r²SCAN+rVV10 predicts that Im-3m Fe(110) on R-3c CaCO3(10-11) has a shortest distance across the interface of 2.08 Å and an interfacial dipole of 1.88 eV.
r²SCAN with HSE06 band edges gives Pt3Ta on amorphous Al2O3 (remark: a learned potential made the glass; doubtful) a hole injection barrier of 3.73 eV.
r²SCAN+rVV10 predicts that cubic GaAs (110) on a palmierite-type Ba3V2O8 (01-12) substrate has a separation work of 0.868 J m⁻², a shortest distance across the interface of 2.02 Å and an interfacial dipole of 2.06 eV.
r²SCAN+rVV10 with HSE06 band edges predicts that 1L InSe on an In (101) electrode (remark: this method failed a lab check: a barrier's change between two contacts, against spectra) has an electron injection barrier of 0.139 eV and a hole injection barrier of 2.27 eV.
r²SCAN+rVV10 predicts that hexagonal AlN (11-20) on an orthorhombic AlInN2 (010) [wurtzite (10-10)] substrate has a separation work of 1.86 J m⁻², a shortest distance across the interface of 1.62 Å and an interfacial dipole of -0.158 eV.
dielectric-dependent PBE0 gives a GaN channel with an amorphous AlLuO3 dielectric (remark: a learned potential made the glass) a calculated E_g (insulator) of 6.40 eV.
r²SCAN+rVV10 with HSE06 band edges predicts that the Ru (0001)–LaAlO3 (10−10) interface has an electron injection barrier of 2.30 eV.
r²SCAN+rVV10 predicts that cubic ZnS (100) on an orthorhombic SrBi2Ta2O9 (100) substrate has a shortest distance across the interface of 1.97 Å and an interfacial dipole of 0.821 eV.